Compound, Symmetry, System, Method, Remark, CBM effective mass [m₀], observed
SnGeS₂, P2₁/c, 2 + 2 superlattice, r2SCAN+rVV10, -, 0.34, -
Ga₂AsP, Pca2₁, 2 + 2 superlattice, r2SCAN-L, -, 0.18, -
BaSr₂TeS₂, Cc, -, r²SCAN, doubtful, 0.42, -
SiGeS4, Pc, 2 + 2 superlattice, r²SCAN, -, 1.01, -
KNaYb₂Se₄, P6̄m2, 1 + 1 superlattice, GGA-PBEsol, -, 0.48, -
AlSiP, P3m1, -, GGA-PBEsol, -, 0.33, -
HfAuGa, F-43m, -, HLE16, -, 0.37, -
Ca₂Mg₂TaNbN₆, P1, 2 + 2 superlattice, MS-B86bl, -, 0.60, -
zircon GdVO₄, -, -, HISS, -, 1.03, -
Ba₂CuAs, Fm3̄m, -, mTASK, -, 0.20, -
Ba₂ZrPbO₆, C2/m, -, GGA-PBEsol, -, 0.37, -
TiS₂, I4̄2d, -, r²SCAN, -, 1.20, "TiS2 (C6 (CdI2 type), P-3m1): electron mass 1.5 m_e (9e+20 carriers per cm³, 298 K, n-type, slightly Ti-rich)"
wurtzite AlN, P63mc, -, DFT-LDA, -, 0.32, -
CsAlBiH, P3m1, -, HISS, -, 0.10, -
GeSeS, Pc, 1 + 1 superlattice, rev-vdW-DF2, -, 0.54, -
Zn2Cd2S2SeTe, P-4, 2 + 2 superlattice, revTPSS, -, 0.11, -